DFT results

At the PET-OMat-S (machine-learned potential) level, MgCaAuAg (F-43m, cubic) shows a bulk modulus K of 50 GPa.
At the rVV10 level, TiSn2Se6 (C2/m, monoclinic) (-1% biaxial strain in the (001) plane) (remark: without LO-TO splitting) shows a highest optical phonon frequency at Γ of 246 cm⁻¹.
According to DFT-r2SCAN, ZrW2SSe5 (P3m1, trigonal) (remark: doubtful: it includes the strain energy of another functional's geometry) has a ΔEf of -0.7 eV/atom.
At the DFT-PBEsol level, Cs2RbInF6 (R-3) shows an effective mass of electrons of 0.51 m0.
According to MACE-MPA-0 (machine-learned potential), NiZn2Al6 (P-62m, hexagonal) has a mean atomic volume of 15 Å³/atom.
According to rev-vdW-DF2, BaSn2Te3 (P-3m1, trigonal) has a computed Eg (direct) of 0.778 eV.
At the PET-OMat-S (machine-learned potential) level, ZnN6 (C2, monoclinic) shows a ΔEf of 0.3 eV/atom. As measured, ZnN6 (phase not stated) has a formation enthalpy of 52 kcal/mol (298.15 K).
According to DFT-r2SCAN, LaYTl2S4 (P2/m, monoclinic) (+2.4% biaxial strain in the (001) plane) has a maximum first-shell bond length around sulfur of 3.353 Å and an out-of-plane strain ε⊥ for the (001) orientation of -2.042 %.
At the DFT-HSE06 level, ordered PdGe0.4Si0.6 (P4/mmm, tetragonal) shows a computed energy band gap of 0.0 eV.
At the PET-OMAD-S+D3(BJ) (machine-learned potential) level, ZrRhAs (F-43m, cubic) shows a lowest optical-branch frequency at the BZ center (negative for an imaginary mode) of 198.1 cm⁻¹.
At the DFT-r2SCAN level, A15 Cr3Pt (Pm-3n, cubic) shows a mass per unit volume of 11.75 g/cm³, a nearest-neighbor distance averaged over all atoms of 2.383 Å, a lattice parameter a of 4.630 Å and a mean distance between the chromium site and the 14 closest atoms of 2.690 Å. As measured, it has a = 4.706 Å (A15).
According to DFT-HSE06, NbAg4 (I4/m, tetragonal) has a lowest optical-branch frequency at the BZ center (negative for an imaginary mode) of 112.1 cm⁻¹.